DFT results

crystal & space group & case & functional & remark & result & expt. \\
\hline
Ti$_4$AgAl$_5$ & P4/mmm & (1 1 0) face, thickness t = 6.0 Å & r2SCAN & - & surface energy 1.72 J/m² & - \\
double perovskite Ba$_2$LiOsO$_6$ & - & neutral lithium-on-osmium antisite defect, supercell of 40 atoms & PBEsol & - & density of states within about 0.4 eV of the Fermi level 0.451 states/eV per atom & - \\
VNbO$_4$ & C2/m & - & PET-OMat-S (machine-learned potential) & - & volume 13.5 Å³ per atom & - \\
Ca$_3$AuAl$_3$Ge$_2$ & P31m & thallium-for-aluminum substitution, site fraction 1/9 & r²SCAN+SOC & - & density of states within about 0.4 eV of the Fermi level 0.168 states/eV per atom & - \\
TiTaO$_4$ & P2/c & (0 0 1) face, thickness t = 5.0 Å & r²SCAN+rVV10 & - & ionization potential 4.23 eV & - \\
Na$_3$InCl$_6$ & R3 & mercury-for-sodium substitution (site 3 of 3), site fraction 1/9 & HSE06 & - & substitution energy 3.75 eV & - \\
Zn2SiO4 & I-42d & Be substituting for Zn, 1 in 8 & HISS & - & calculated widest gap near the Fermi level 5.940 eV; calculated gap between filled and empty levels 5.940 eV & undoped Zn2SiO4 (willemite, R-3): band gap 5.4 eV \\
Pb6CdTe7 & I4/mmm & - & HSE06 & - & calculated widest gap near the Fermi level 0.868 eV; calculated gap between filled and empty levels 0.868 eV & - \\
SnTiNb$_2$S$_8$ & C2 & - & HSE06+D3(BJ) & - & density of states within about 0.4 eV of the Fermi level 0.314 states/eV per atom & - \\
AgSnSiAs3 & P1 & - & HSE06 & doubtful: it includes the strain energy of another functional's geometry & energy of mixing from AgSn2As3 and AgSi2As3 in the Cc structure 2.587 meV/atom & - \\
PbCd$_3$SnTe$_5$ & Cm & - & r2SCAN & - & density 7.151 g/cm³; mean distance to the nearest neighbour 3.038 Å; lattice constant a 13.85 Å; lattice constant b 6.285 Å; lattice constant c 9.783 Å; β of the conventional cell 134.8 ° & - \\
VIr$_6$Rh & P4/mmm & iron-for-iridium substitution (next to 8 Ir and 4 Rh), site fraction 1/24 & r²SCAN+rVV10 & - & substitution energy -0.05 eV & - \\
Ta4Te3S5 & Pm & - & OFR2 & - & density of states within about 0.4 eV of the Fermi level 0.558 states/eV per atom & - \\
ZrNi$_5$As & P4/mmm & - & r²SCAN+SOC & - & density of states within about 0.4 eV of the Fermi level 0.418 states/eV per atom & - \\
PtAu$_4$Cu$_5$ & P4/mmm & (1 0 1) face, thickness t = 11.0 Å & LDA & doubtful & density of states within about 0.2 eV of the Fermi level 0.395 states/eV per atom & - \\
Heusler SnPd$_{2}$Dy & - & (110)-oriented surface, 7.1 Å film & SevenNet-l3i5 (machine-learned potential) & - & surface energy 0.78 J/m² & - \\